{"formula": "V_O in amorphous Ga-Zn-O (Ga:Zn = 1:5 at. ratio)", "case": "structure 2, 150 atoms per cell", "xc": "r2SCAN + transition-state theory", "remark": "a learned potential made the glass; not checked against measurements", "log10 of the defect's diffusivity in cm²/s (at 100 °C, Fermi level at the conduction band minimum, with trapping at charge 0)": -24.6, "log10 of the defect's diffusivity in cm²/s (at 200 °C, Fermi level at the conduction band minimum, with trapping at charge 0)": -19.6, "log10 of the defect's diffusivity in cm²/s (at 300 °C, Fermi level at the conduction band minimum, with trapping at charge 0)": -16.4, "log10 of the defect's diffusivity in cm²/s (at 400 °C, Fermi level at the conduction band minimum, with trapping at charge 0)": -14.1}
{"formula": "H interstitial in amorphous In-Ga-Zn-O (In:Ga:Zn = 1:2:1)", "case": "structure 8, 171 atoms per cell", "xc": "HISS + transition-state theory with r2SCAN prefactors", "remark": "a learned potential made the glass; the activation energy is too high, to judge by measurements; the highest saddle's energy is only estimated", "log10 of the defect's diffusivity in cm²/s (charge +1, at 100 °C)": -24.1, "log10 of the defect's diffusivity in cm²/s (charge +1, at 200 °C)": -19.2, "log10 of the defect's diffusivity in cm²/s (charge +1, at 300 °C)": -16.0, "log10 of the defect's diffusivity in cm²/s (charge +1, at 400 °C)": -13.7}